ordered Zr0.25Ti0.75O2 in C222, uniaxial strain ε = -1% along [001] by MACE-MPA-0 (machine-learned potential) -> strain energy E_s 0.661 meV/atom, tension-positive uniaxial stress -1.677 GPa
GaN (gallium(III) nitride), uniaxial strain ε = +2% along [1-100] by Stillinger-Weber (force field) -> strain energy E_s 4.011 meV/atom, tension-positive uniaxial stress 5.646 GPa